First-principles data

Crystal, Space group, Theory, net spin moment [μB/atom]
Mn2Co3Al, "Cmmm, No. 65", DFT-r2SCAN, 1.35
Pb2EuI6, "R-3m, No. 166", r2SCAN+rVV10, 0.78
La8Al3Ge9, C2/m, DFT-r2SCAN, 0.07
Cr3Fe3SiAs2, P-62m, DFT-r2SCAN, 0.00
Co2Ni8Pd, "C2/m, No. 12", DFT-r2SCAN, 0.90
CsCo2S2, I4/mmm, DFT-r2SCAN, 0.00
YCrRh4Ga2, "P4/mmm, No. 123", DFT-r2SCAN, 0.00
CsPuSn2Br8, "P-1, No. 2", r2SCAN+rVV10, 0.42
LiCaWF8, "I-4, No. 82", r2SCAN+U, 0.09
Cs2CrBr6, Fm-3m, r2SCAN+U+rVV10, 0.00
Ca2EuTaO6, Pc, DFT-r2SCAN, 0.60
RbTl2VF6, P21/c, r2SCAN+U, 0.20
Rb3Gd(BO3)2, P-3m1, DFT-r2SCAN, 0.58
La4FeAg, "C2/c, No. 15", DFT-r2SCAN, 0.15
K6NpO6, "R-3, No. 148", DFT-r2SCAN, 0.08
Hf6Fe5Co, "Immm, No. 71", DFT-r2SCAN, 0.00
Sr2MnAs2, "Ibam, No. 72", r2SCAN+rVV10, 0.00
LaRh2Sb2, P4/nmm, DFT-r2SCAN, 0.00
NaCdZn2F8, "I-4, No. 82", DFT-r2SCAN, 0.08
MoCo4Ni15, "P4/mmm, No. 123", DFT-r2SCAN, 0.00
K2CeInBr8, P2/m, r2SCAN+U, 0.08
AmSi2O2N2, P1, DFT-r2SCAN, 1.00
AgNp2I8, "C2/m, No. 12", r2SCAN+rVV10, 0.64
Sr6InGa2, "Immm, No. 71", DFT-r2SCAN, 0.04
Ti5WCo4, "P4/mmm, No. 123", DFT-r2SCAN, 0.30
Mn3Ni12In, P4/mmm, DFT-r2SCAN, 1.10
PaPuV2O8, "P1, No. 1", DFT-r2SCAN, 0.58
Cr4GeC2As, "P-6m2, No. 187", DFT-r2SCAN, 0.01
K3NpCl7, Cm, r2SCAN+rVV10, 0.27
YSc2Ga, "Cmcm, No. 63", DFT-r2SCAN, 0.55
BaSrInWO6, C2/c, r2SCAN+U, 0.00
Fr2V3O8, P4bm, r2SCAN+U, 0.08